Holes in Y4C7 (P21/c) was studied in r²SCAN + SOC (remark: The undoped crystal's own electrons and holes change the coefficient by 10 μV/K or more up to 10¹⁹ per cm³ at 300 K, up to 10²⁰ at 600 K and up to 10²⁰ at 900 K, and the second set's often at heavier doping and lower temperature too. Those values, of which some even have their sign reversed, hang on the gap, and on giving electrons and holes the same relaxation time. r2SCAN usually makes a gap too narrow. HSE06 gives these bands a gap of 0.33 eV), where its maximum power factor per unit relaxation time (PF/τ) for Seebeck magnitudes ≥ 100 μV/K at 600 K equals 17 ×10¹⁰ W/(m K² s).
Within r²SCAN + SOC, positive charge carriers (holes) in HgIn4P4S (R3m) (remark: The undoped crystal's own electrons and holes change the coefficient by 10 μV/K or more up to 10¹⁸ per cm³ at 900 K, and the second set's often at heavier doping and lower temperature too. Those values hang on the gap, and on giving electrons and holes the same relaxation time. r2SCAN usually makes a gap too narrow. HSE06 gives these bands a gap of 1.16 eV) is found to have a highest power factor normalised by the relaxation time at 300 K of 7.0 ×10¹⁰ W/(m K² s), a highest power factor normalised by the relaxation time at 600 K of 25 ×10¹⁰ W/(m K² s) and a highest power factor normalised by the relaxation time at 900 K of 48 ×10¹⁰ W/(m K² s).
Within r²SCAN + SOC, positive charge carriers (holes) in silver titanate (C2/c) is found to have a highest power factor normalised by the relaxation time at 600 K of 15 ×10¹⁰ W/(m K² s).
Positive charge carriers (holes) in C8H7CuO2S (Pc) was studied in r²SCAN + SOC, where its highest power factor normalised by the relaxation time at 300 K equals 4.0 ×10¹⁰ W/(m K² s), its highest power factor normalised by the relaxation time at 600 K equals 7.6 ×10¹⁰ W/(m K² s) and its highest power factor normalised by the relaxation time at 900 K equals 11 ×10¹⁰ W/(m K² s).
Positive charge carriers (holes) in Ag4TeO5 (I4/m) was studied in HSE06 + SOC, where its highest power factor normalised by the relaxation time at 300 K equals 25 ×10¹⁰ W/(m K² s), its highest power factor normalised by the relaxation time at 600 K equals 31 ×10¹⁰ W/(m K² s) and its highest power factor normalised by the relaxation time at 900 K equals 33 ×10¹⁰ W/(m K² s).
Within r²SCAN + SOC, CB electrons in Sn2Sb2Te5 (P-3m1) (remark: The undoped crystal's own electrons and holes change the coefficient by 10 μV/K or more up to 10²⁰ per cm³ at 300 K, up to 10²⁰ at 600 K and up to 10²¹ at 900 K, and the second set's often at heavier doping and lower temperature too. Those values, of which some even have their sign reversed, hang on the overlap, and on giving electrons and holes the same relaxation time. r2SCAN can close a real gap) is found to have a highest power factor normalised by the relaxation time at 300 K of 16 ×10¹⁰ W/(m K² s), a highest power factor normalised by the relaxation time at 600 K of 30 ×10¹⁰ W/(m K² s) and a highest power factor normalised by the relaxation time at 900 K of 32 ×10¹⁰ W/(m K² s).
Within r²SCAN + SOC, CB electrons in Na2P2S6 (P21/m) is found to have a highest power factor normalised by the relaxation time at 600 K of 14 ×10¹⁰ W/(m K² s) and a highest power factor normalised by the relaxation time at 900 K of 15 ×10¹⁰ W/(m K² s).
Within HSE06 + SOC, CB electrons in ZrCuSiAs (P4/nmm) is found to have a highest power factor normalised by the relaxation time at 600 K of 3.6 ×10¹⁰ W/(m K² s) and a highest power factor normalised by the relaxation time at 900 K of 6.2 ×10¹⁰ W/(m K² s).
CB electrons in Sr4Nb2O9 (P63/m) was studied in HSE06 + SOC, where its maximum power factor per unit relaxation time (PF/τ) for Seebeck magnitudes ≥ 100 μV/K at 300 K equals 4.7 ×10¹⁰ W/(m K² s).
Positive charge carriers (holes) in CaInF5 (C2/c) was studied in HSE06 + SOC, where its highest power factor normalised by the relaxation time at 300 K equals 16 ×10¹⁰ W/(m K² s), its highest power factor normalised by the relaxation time at 600 K equals 19 ×10¹⁰ W/(m K² s) and its highest power factor normalised by the relaxation time at 900 K equals 19 ×10¹⁰ W/(m K² s).
Positive charge carriers (holes) in MgZn4Te5 (P3m1) was studied in HSE06 + SOC, where its maximum power factor per unit relaxation time (PF/τ) for Seebeck magnitudes ≥ 100 μV/K at 300 K equals 3.2 ×10¹⁰ W/(m K² s).
Within HSE06 + SOC, positive charge carriers (holes) in monoclinic silver antimony sulfide (C2/c) is found to have a highest power factor normalised by the relaxation time at 300 K of 23 ×10¹⁰ W/(m K² s), a highest power factor normalised by the relaxation time at 600 K of 39 ×10¹⁰ W/(m K² s) and a highest power factor normalised by the relaxation time at 900 K of 46 ×10¹⁰ W/(m K² s).
Within r²SCAN + SOC, positive charge carriers (holes) in Mg2PtSi (P63/mmc) (remark: The undoped crystal's own electrons and holes change the coefficient by 10 μV/K or more up to 10²¹ per cm³ at 300 K, up to 10²¹ at 600 K and up to 10²¹ at 900 K, and the second set's often at heavier doping and lower temperature too. Those values hang on the overlap, and on giving electrons and holes the same relaxation time) is found to have a highest power factor normalised by the relaxation time at 900 K of 0.50 ×10¹⁰ W/(m K² s).
Positive charge carriers (holes) in K2PtTe2 (Immm) was studied in HSE06 + SOC, where its highest power factor normalised by the relaxation time at 300 K equals 13 ×10¹⁰ W/(m K² s), its highest power factor normalised by the relaxation time at 600 K equals 29 ×10¹⁰ W/(m K² s) and its highest power factor normalised by the relaxation time at 900 K equals 54 ×10¹⁰ W/(m K² s).
Within HSE06 + SOC, positive charge carriers (holes) in SrCaMgF6 (P-31c) (remark: The holes are so heavy that they may hop rather than move in bands, which the calculation assumes) is found to have a highest power factor normalised by the relaxation time at 300 K of 12 ×10¹⁰ W/(m K² s).
Holes in Na3LiP2O7 (C2221) was studied in r²SCAN + SOC (remark: The holes are so heavy that they may hop rather than move in bands, which the calculation assumes), where its highest power factor normalised by the relaxation time at 300 K equals 6.9 ×10¹⁰ W/(m K² s).
CB electrons in barium sulfate (Pnma) was studied in HSE06 + SOC, where its maximum power factor per unit relaxation time (PF/τ) for Seebeck magnitudes ≥ 100 μV/K at 300 K equals 2.8 ×10¹⁰ W/(m K² s).
Positive charge carriers (holes) in alpha-potassium bifluoride (I4/mcm) was studied in HSE06 + SOC (remark: The holes are so heavy that they may hop rather than move in bands, which the calculation assumes), where its highest power factor normalised by the relaxation time at 300 K equals 39 ×10¹⁰ W/(m K² s), its highest power factor normalised by the relaxation time at 600 K equals 39 ×10¹⁰ W/(m K² s) and its highest power factor normalised by the relaxation time at 900 K equals 33 ×10¹⁰ W/(m K² s).
Positive charge carriers (holes) in BaCaGaF7 (P2/c) was studied in HSE06 + SOC (remark: The holes are so heavy that they may hop rather than move in bands, which the calculation assumes), where its highest power factor normalised by the relaxation time at 300 K equals 1.5 ×10¹⁰ W/(m K² s), its highest power factor normalised by the relaxation time at 600 K equals 1.3 ×10¹⁰ W/(m K² s) and its highest power factor normalised by the relaxation time at 900 K equals 2.0 ×10¹⁰ W/(m K² s).
Positive charge carriers (holes) in antimony selenide (C2/m) was studied in r²SCAN + SOC (remark: The undoped crystal's own electrons and holes change the coefficient by 10 μV/K or more up to 10¹⁸ per cm³ at 600 K and up to 10¹⁹ at 900 K, and the second set's often at heavier doping and lower temperature too. Those values, of which some even have their sign reversed, hang on the gap, and on giving electrons and holes the same relaxation time. r2SCAN usually makes a gap too narrow. HSE06 gives these bands a gap of 0.75 eV), where its highest power factor normalised by the relaxation time at 300 K equals 18 ×10¹⁰ W/(m K² s).
Positive charge carriers (holes) in calcium orthostannate (Cmce) was studied in HSE06 + SOC, where its highest power factor normalised by the relaxation time at 300 K equals 21 ×10¹⁰ W/(m K² s), its highest power factor normalised by the relaxation time at 600 K equals 35 ×10¹⁰ W/(m K² s) and its highest power factor normalised by the relaxation time at 900 K equals 40 ×10¹⁰ W/(m K² s).
Within HSE06 + SOC, positive charge carriers (holes) in WMo2Te2Se4 (P3m1) is found to have a highest power factor normalised by the relaxation time at 300 K of 10 ×10¹⁰ W/(m K² s), a highest power factor normalised by the relaxation time at 600 K of 16 ×10¹⁰ W/(m K² s) and a highest power factor normalised by the relaxation time at 900 K of 20 ×10¹⁰ W/(m K² s).
CB electrons in strontium hydride iodide (P4/nmm) was studied in HSE06 + SOC, where its maximum power factor per unit relaxation time (PF/τ) for Seebeck magnitudes ≥ 100 μV/K at 600 K equals 24 ×10¹⁰ W/(m K² s).
Within r²SCAN + SOC, electrons in CdO (P3m1) (remark: The undoped crystal's own electrons and holes change the coefficient by 10 μV/K or more up to 10¹⁸ per cm³ at 300 K, up to 10¹⁸ at 600 K and up to 10¹⁹ at 900 K, and the second set's often at heavier doping and lower temperature too. Those values hang on the gap, and on giving electrons and holes the same relaxation time. r2SCAN usually makes a gap too narrow. HSE06 gives these bands a gap of 1.04 eV) is found to have a maximum power factor per unit relaxation time (PF/τ) for Seebeck magnitudes ≥ 100 μV/K at 900 K of 5.0 ×10¹⁰ W/(m K² s).
CB electrons in AgCu2SbSe4 (I-42m) was studied in HSE06 + SOC, where its maximum power factor per unit relaxation time (PF/τ) for Seebeck magnitudes ≥ 100 μV/K at 300 K equals 0.86 ×10¹⁰ W/(m K² s) and its maximum power factor per unit relaxation time (PF/τ) for Seebeck magnitudes ≥ 100 μV/K at 600 K equals 11 ×10¹⁰ W/(m K² s).
Within HSE06 + SOC, positive charge carriers (holes) in marcasite-type iron diselenide is found to have a highest power factor normalised by the relaxation time at 300 K of 5.9 ×10¹⁰ W/(m K² s), a highest power factor normalised by the relaxation time at 600 K of 15 ×10¹⁰ W/(m K² s) and a highest power factor normalised by the relaxation time at 900 K of 26 ×10¹⁰ W/(m K² s).
Within r²SCAN + SOC, positive charge carriers (holes) in κ-gallium oxide (remark: The holes are so heavy that they may hop rather than move in bands, which the calculation assumes) is found to have a highest power factor normalised by the relaxation time at 300 K of 7.8 ×10¹⁰ W/(m K² s), a highest power factor normalised by the relaxation time at 600 K of 8.6 ×10¹⁰ W/(m K² s) and a highest power factor normalised by the relaxation time at 900 K of 9.4 ×10¹⁰ W/(m K² s).
Within HSE06 + SOC, CB electrons in SrCd2P2 (P-3m1) is found to have a highest power factor normalised by the relaxation time at 300 K of 12 ×10¹⁰ W/(m K² s), a highest power factor normalised by the relaxation time at 600 K of 42 ×10¹⁰ W/(m K² s) and a highest power factor normalised by the relaxation time at 900 K of 77 ×10¹⁰ W/(m K² s).
Within HSE06 + SOC, positive charge carriers (holes) in Ge7Si25 (P1) is found to have a maximum power factor per unit relaxation time (PF/τ) for Seebeck magnitudes ≥ 100 μV/K at 300 K of 12 ×10¹⁰ W/(m K² s).
Within HSE06 + SOC, positive charge carriers (holes) in Ca3SnTe4 (P4/mmm) is found to have a highest power factor normalised by the relaxation time at 600 K of 18 ×10¹⁰ W/(m K² s) and a highest power factor normalised by the relaxation time at 900 K of 30 ×10¹⁰ W/(m K² s).
Within r²SCAN + SOC, holes in BaAgVS4 (P21/m) (remark: The undoped crystal's own electrons and holes change the coefficient by 10 μV/K or more up to 10¹⁸ per cm³ at 900 K, and the second set's often at heavier doping and lower temperature too. Those values hang on the gap, and on giving electrons and holes the same relaxation time. r2SCAN usually makes a gap too narrow. HSE06 gives these bands a gap of 1.83 eV) is found to have a highest power factor normalised by the relaxation time at 600 K of 27 ×10¹⁰ W/(m K² s) and a highest power factor normalised by the relaxation time at 900 K of 34 ×10¹⁰ W/(m K² s).
Within HSE06 + SOC, positive charge carriers (holes) in magnesium ultraphosphate (P21/c) (remark: The holes are so heavy that they may hop rather than move in bands, which the calculation assumes) is found to have a highest power factor normalised by the relaxation time at 300 K of 11 ×10¹⁰ W/(m K² s), a highest power factor normalised by the relaxation time at 600 K of 14 ×10¹⁰ W/(m K² s) and a highest power factor normalised by the relaxation time at 900 K of 14 ×10¹⁰ W/(m K² s).